Simulation summary

Task: estimate the r²SCAN result for W$_{2}$RuC (#187).
Answer: volume 12.7 Å³ per atom

Task: estimate the r²SCAN+DMFT at 600 K with a fixed double counting, paramagnetic result for NbCoPd4 (P4/nmm) (double counting: fixed, bands: r2scan, kelvin: 600).
Answer: paramagnet's gap by DMFT 0.0 eV

Q: What does r²SCAN+rVV10 give for ZnSn$_{3}$Sb$_{2}$ (#119)?
A: The density is 5.69 g/cm³, the energy above competing phases is 11 meV/atom, the cohesive energy is 2.99 eV/atom and the states at Fermi level is 0.01 per eV per atom.

Q: What does r²SCAN+rVV10 give for Sn2GeO6 (P212121)?
A: The theoretical least direct gap is 2.34 eV.

Task: estimate the r²SCAN+rVV10 result for Li2YbGeTe4 (I-42m).
Answer: volume 28.3 Å³ per atom

Task: estimate the r²SCAN result for WFeSi$_{2}$ (#129).
Answer: energy of formation -0.22 eV per atom

Task: estimate the r²SCAN result for the (100) Fe$_{9}$Rh$_{4}$Pd$_{3}$ surface (#221).
Answer: surface energy 2.04 J/m²

Q: What does r²SCAN+rVV10 give for Y2TaTe5 (P-1) (remark: the magnetic order is undecided)?
A: The largest atomic moment is 0.39 μB, the magnetisation is 0.02 T and the size of the spin polarisation at Fermi level is 10 %.